First-principles data

According to HSE, the (C_O–Mg_Hf) defect complex in monoclinic hafnia [P21/c, monoclinic] (charge -1, spin 1/2, on the O site with 3 Hf at a mean 2.08 Å, about C1 symmetry, nucleus: Hf with 6 O at 1.98 to 2.32 Å and 1 C at 2.47 Å, 2.47 Å from the atom with the most spin) (remark: this charge is never the stable one; the isotropic part lacks core polarization) has a principal ¹⁷⁷Hf hyperfine value (smallest in size) of 51.6 MHz, a principal ¹⁷⁷Hf hyperfine value (middle in size) of 51.7 MHz and a principal ¹⁷⁷Hf hyperfine value (largest in size) of 65.5 MHz.